Computed values

Bi$_{4}$Y$_{5}$Se (110) (space group I4/m, no. 87), slab thickness = 13.7 Å by hybrid DFT (HSE06) → DOS within ~0.2 eV of E$_{F}$ 0.221 states/eV per atom
Al$_{4}$AuPdY$_{2}$ (010) (space group Amm2, no. 38), slab thickness = 4.3 Å by SCAN+rVV10 → DOS within ~0.2 eV of E$_{F}$ 0.703 states/eV per atom
CuAg$_{4}$ (space group C2/c, no. 15) by DFT (r2SCAN) → DOS within ~0.2 eV of E$_{F}$ 0.248 states/eV per atom
Sc$_{4}$AsTe$_{4}$ (010) (space group C2/m, no. 12), slab thickness = 6.0 Å by DFT (PBEsol) → DOS within ~0.2 eV of E$_{F}$ 0.475 states/eV per atom
V$_{5}$Ti (space group Cmmm, no. 65) by HSEsol → DOS within ~0.2 eV of E$_{F}$ 1.164 states/eV per atom
BaNiGe (space group Pnma), (100) surface, 5.9 Å film by DFT-LDA → DOS within ~0.2 eV of E$_{F}$ 0.712 states/eV per atom
SrAu2In (space group P63/mmc), (10-10) surface, 4.1 Å film by DFT (r2SCAN) → DOS within ~0.2 eV of E$_{F}$ 0.468 states/eV per atom
CuNiSc (110) (space group I4mm, no. 107), slab thickness = 9.0 Å by hybrid DFT (HSE06) → DOS within ~0.2 eV of E$_{F}$ 0.444 states/eV per atom